DFT results

* TiSiGe in Amm2, -1.5% biaxial strain in the (010) plane: HISS calculated band gap 0.0 eV
* CsRbPtCl4Br2 in I-4m2, #119: MS-PBEl calculated band gap 1.9 eV
* In3GaAs3Sb in P4/mmm, #123: hybrid DFT (HSE06) calculated band gap 0.0 eV
* LaFCl2 in R3m, #160, P = 8 GPa: DD-PBE0 calculated band gap 6.1 eV
* FrKScAgCl6 in F-43m, #216: RS-DDH calculated band gap 6.1 eV
* Sb4Ta2O11 in P-1, +1.5% biaxial strain in the (001) plane: hybrid DFT (HSE06) calculated band gap 3.8 eV
* Na4WO5 in I4, #79: DSH calculated band gap 7.4 eV
* ScHf3C2Te2 in P-6m2, #187: hybrid DFT (HSE06) calculated band gap 0.0 eV